DFT results

reaction Al(acac)I2* → AlI2* + acac* on Al-terminated θ-CuAl2(001), acac: acetylacetonate
functional: harmonic transition-state theory on rev-vdW-DF2
remark: this method missed its lab check on barriers; DFT didn't follow the whole path
log10 of the reaction probability per collision from the gas (300 °C): 0.0

MoCl4* → MoCl3* + Cl* on Mo(110) already carrying 23.2 × 10¹⁴ B adatoms/cm², simulation cell of 1.12 nm² in the surface plane
functional: harmonic transition-state theory on optB88-vdW//rev-vdW-DF2
remark: the same calculation in rev-vdW-DF2 missed its lab check on clean surfaces' barriers; the barrier may be too low, as DFT didn't follow the whole path; may be too fast, as any rise to the separated fragments isn't counted
log10 of the reaction probability per collision from the gas (300 °C): 0.0